Computed values

Calculations on trigonal NbMo3Se7Te (P3m1) (under an applied pressure of 4.5 GPa) with HSE06+D3(BJ) yield a calculated band gap of 0.00 eV. Calculations on PtAlO4 (Cmmm) with HSE06 yield a calculated band gap of 0.00 eV.